| formula | system | theory | remark | ³¹P isotropic hyperfine interaction a_iso [MHz] | ³¹P anisotropic hyperfine coupling constant b (A∥ = a + 2b) [MHz] |
|---|---|---|---|---|---|
| GaP | tin substituting for phosphorus, charge 0, spin 1/2, about C1 symmetry, nucleus: P with 4 Ga at 2.36 to 2.38 Å, 3.82 Å from the atom with the most spin | DD-PBE0 on HSE06 geometries | the isotropic part lacks core polarization | 41.8 | 20.8 |